1. hydroxylated monoclinic HfO2(001), with 7.6 bridging OH per nm², then modified (OH replaced by Br: 3.8 per nm²), recoil ejection of HfBr from the surface, 11.91 eV recoil along the outward surface normal applied to HfBr as a unit, bridging ligands included, 5 Hf-O and 1 Br-Hf surface bonds, Hf 2.60 Å beneath the topmost atom, 1.06 nm² supercell, T = 0 K, single MD trajectory, fragment taken as the kicked atoms with any ligands carried along, less any that detached: r²SCAN molecular dynamics (remark: may be off, as the trajectory didn't conserve energy well) normal kinetic energy of the departing fragment at 253.3 fs 0.91 eV, normal kinetic energy of the departing fragment at 313.3 fs 0.94 eV, normal kinetic energy of the departing fragment at 368.52 fs 1.24 eV, normal kinetic energy of the departing fragment at 424.74 fs 0.80 eV, normal kinetic energy of the departing fragment at 499.67 fs 0.44 eV, normal kinetic energy of the departing fragment at 595.02 fs 0.41 eV